Calculated properties

[DFT-r2SCAN] a-InGaZnO4, Zn atom (bonded to 4 O; 2.77 Å from the defect) at an O vacancy (charge +2; the missing O was bonded to 1 Ga and 2 Zn; nearest metals Zn at 1.9 Å, Ga at 2.1 Å, Zn at 2.6 Å, Zn at 2.8 Å and Zn at 3.3 Å) (remark: such values missed their lab check; a learned potential made the glass): quadrupole coupling C_Q of ⁶⁷Zn = 11.1 MHz, field-gradient asymmetry η = 0.59
[PBEsol on r2SCAN geometries] tetragonal dimolybdenum nitride (Mo2N) in I41/amd, interstitial titanium (Ti_i) (remark: not checked against measurements; the host's order may not be its lowest; the perfect host can distort, which makes this less sure; a lower, rearranged form of the interstitial may be missing): solution energy (against bulk Ti) = 4.61 eV
[r2SCAN+rVV10//rev-vdW-DF2] the reaction MoO2Br2* → MoO2Br* + Br* on Mo(110) precovered with 3.6 C2H5 per nm², 1.12 nm² cell (remark: the same calculation in rev-vdW-DF2 missed its lab check on clean surfaces' barriers; the layer rearranges into a higher form than its reference, and a lower one may exist; the barrier may be too high, as the path starts above the reactants' lowest state; the saddle has no imaginary mode on a rigid slab): activation barrier from the adsorbed reactant = 0.78 eV
[r2SCAN-D4//ωB97X-D3(BJ)] gas-phase dissociative ionization e⁻ + TiCpH → TiH⁺ + Cp + 2 e⁻ (remark: not checked against measurements): thermochemical threshold energy at 0 K = 11.01 eV